DFT results

Q: What does r2SCAN+U give for orthorhombic SrCaMn₂O₆ (Cmmm)?
A: The first-neighbor distance r(Mn–O) is 1.87 Å, the first-neighbor distance r(Ca–O) is 2.47 Å and the first-neighbor distance r(Sr–O) is 2.53 Å.

Task: estimate the r²SCAN result for La8NiIn3 (P63mc).
Answer: first-neighbor distance r(La–Ni) 2.83 Å, first-neighbor distance r(La–In) 3.27 Å and minimum La–La interatomic distance 3.28 Å

Q: What does r2SCAN+rVV10 give for TcSCl3 (P1)?
A: The minimum S–S interatomic distance is 2.01 Å, the first-neighbor distance r(Tc–S) is 2.21 Å and the first-neighbor distance r(Tc–Cl) is 2.26 Å.

Q: What does r²SCAN give for rhombohedral Sc₄MgIr₂Ga (R3̄m)?
A: The first-neighbor distance r(Sc–Ga) is 2.82 Å, the first-neighbor distance r(Sc–Ir) is 2.82 Å and the first-neighbor distance r(Sc–Mg) is 2.87 Å.

Task: estimate the r²SCAN result for Ca2PtH4 (Pmmn).
Answer: first-neighbor distance r(Pt–H) 1.65 Å and first-neighbor distance r(Ca–H) 2.45 Å

Q: What does r²SCAN give for rhombohedral Y₂Rh₃Ge (R3̄m)?
A: The first-neighbor distance r(Rh–Ge) is 2.54 Å and the first-neighbor distance r(Y–Rh) is 2.90 Å.

Task: estimate the r²SCAN result for IrSe2 (C2/m).
Answer: first-neighbor distance r(Ir–Se) 2.44 Å

Task: estimate the r2SCAN+rVV10 result for tetragonal CsCuBr₂Cl (I4/mmm).
Answer: first-neighbor distance r(Cu–Cl) 2.18 Å, first-neighbor distance r(Cu–Br) 2.38 Å and first-neighbor distance r(Cs–Cl) 3.68 Å